First-principles data

Formula & Space group & System & Functional & Result & experiment \\
\hline
Hf5 Mo1 Si4 & P4/m, No. 83 & - & r2SCAN & calculated density 10.60 g/cm^3; ΔE vs. competing phases 7 meV per atom; cohesive energy E$_c$ 6.43 eV/atom; electronic DOS g(E$_F$) 0.37 per eV per atom & - \\
In1 Li5 Se4 & Pmmn, No. 59 & - & r²SCAN+rVV10 & calculated density 3.53 g/cm^3; ΔE vs. competing phases 31 meV per atom; cohesive energy E$_c$ 3.39 eV/atom & - \\
Al1 Mn2 V1 & Fm-3m, No. 225 & - & r2SCAN & calculated density 5.62 g/cm^3; cohesive energy E$_c$ 4.04 eV/atom; electronic DOS g(E$_F$) 0.418 per eV per atom & - \\
Cu1 Hf4 Rh1 & P4/mmm, No. 123 & - & r²SCAN+rVV10 & calculated density 13.22 g/cm^3; ΔE vs. competing phases 6 meV per atom; cohesive energy E$_c$ 6.51 eV/atom; electronic DOS g(E$_F$) 0.55 per eV per atom & - \\
As1 Se1 Te1 & C2/m, No. 12 & - & r2SCAN & calculated density 5.21 g/cm^3; cohesive energy E$_c$ 2.59 eV/atom & - \\
La7 Nb24 O72 Tl1 & Cm, No. 8 & - & r2SCAN & calculated density 5.21 g/cm^3; ΔE vs. competing phases 33 meV per atom; cohesive energy E$_c$ 6.76 eV/atom & - \\
LaC2IO6 & C2/c & - & r²SCAN+rVV10 & calculated density 4.30 g/cm^3; ΔE vs. competing phases 38 meV per atom; cohesive energy E$_c$ 5.75 eV/atom & - \\
Ni8 W1 & I4/mmm, No. 139 & - & r2SCAN & calculated density 11.01 g/cm^3; ΔE vs. competing phases 19 meV per atom; cohesive energy E$_c$ 5.04 eV/atom; electronic DOS g(E$_F$) 1.01 per eV per atom & - \\
Co1 Ge8 Sn3 Te12 & P1, No. 1 & - & r²SCAN+rVV10 & calculated density 6.24 g/cm^3; ΔE vs. competing phases 88 meV per atom; cohesive energy E$_c$ 3.30 eV/atom; electronic DOS g(E$_F$) 0.24 per eV per atom & - \\
Al3 La2 Pd4 & Cmce, No. 64 & - & PBEsol & calculated density 7.72 g/cm^3; ΔE vs. competing phases 20 meV per atom; electronic DOS g(E$_F$) 0.64 per eV per atom & - \\
Sn$_4$(CO$_3$)I$_6$·H$_2$O & P2$_1$/m, No. 11 & - & r²SCAN+rVV10 & calculated density 5.16 g/cm^3; ΔE vs. competing phases 93 meV per atom; cohesive energy E$_c$ 3.58 eV/atom & - \\
Sc3 Se1 & Cmcm, No. 63 & - & r2SCAN & calculated density 4.17 g/cm^3; ΔE vs. competing phases 25 meV per atom; cohesive energy E$_c$ 4.55 eV/atom; electronic DOS g(E$_F$) 0.60 per eV per atom & - \\
Mg5Al7O16 & P2/m & - & r²SCAN+rVV10 & calculated density 3.51 g/cm^3; ΔE vs. competing phases 58 meV per atom; cohesive energy E$_c$ 6.05 eV/atom; electronic DOS g(E$_F$) 0.22 per eV per atom & - \\
Cu2 Rb1 Se4 Ta1 & Ama2, No. 40 & - & r2SCAN & calculated density 5.46 g/cm^3; ΔE vs. competing phases -10 meV per atom; cohesive energy E$_c$ 4.20 eV/atom & - \\
As1 S1 Si1 & P-1, No. 2 & - & r2SCAN & calculated density 3.02 g/cm^3; ΔE vs. competing phases 67 meV per atom; cohesive energy E$_c$ 3.85 eV/atom & - \\
scandium fluoride (ScF$_3$) & P6/mmm, No. 191 & - & r²SCAN+rVV10 & calculated density 2.39 g/cm^3; ΔE vs. competing phases 20 meV per atom; cohesive energy E$_c$ 5.98 eV/atom & ScF3 (Pm-3m): density 2.53 g/cm³ (293 K), cohesive energy 5.86 eV per atom (heats of formation) \\
Al1 C2 Nb3 & P6$_3$/mmc, No. 194 & - & PBEsol & calculated density 6.91 g/cm^3; ΔE vs. competing phases -11 meV per atom; electronic DOS g(E$_F$) 0.28 per eV per atom & - \\
Cr1 N3 Pr2 & Immm, No. 71 & - & r²SCAN+rVV10 & calculated density 7.08 g/cm^3; ΔE vs. competing phases 68 meV per atom; electronic DOS g(E$_F$) 0.25 per eV per atom & - \\
half-Heusler YbPtSb & - & - & r²SCAN+rVV10 & calculated density 11.65 g/cm^3; ΔE vs. competing phases 21 meV per atom; cohesive energy E$_c$ 4.86 eV/atom & - \\
As1 Sc3 Te2 & C2/m, No. 12 & - & PBEsol & calculated density 5.62 g/cm^3; ΔE vs. competing phases 41 meV per atom; electronic DOS g(E$_F$) 0.55 per eV per atom & - \\
Co3 Ge2 Mn1 & P-3m1, No. 164 & - & r2SCAN & calculated density 8.90 g/cm^3; ΔE vs. competing phases 52 meV per atom; cohesive energy E$_c$ 4.34 eV/atom; electronic DOS g(E$_F$) 0.32 per eV per atom & - \\
CdI2-type iridium ditelluride & - & - & rev-vdW-DF2 & calculated density 10.08 g/cm^3; ΔE vs. competing phases 25 meV per atom; electronic DOS g(E$_F$) 0.61 per eV per atom & density 10.3 g/cm³ (X-ray density) \\
PdIrO4 & P2/m & no spin & r2SCAN & calculated density 9.47 g/cm^3; cohesive energy E$_c$ 4.47 eV/atom; electronic DOS g(E$_F$) 0.588 per eV per atom & - \\
Ag2 In2 S5 Zn1 & Cm, No. 8 & - & r²SCAN+rVV10 & calculated density 4.82 g/cm^3; ΔE vs. competing phases 20 meV per atom; cohesive energy E$_c$ 3.47 eV/atom & - \\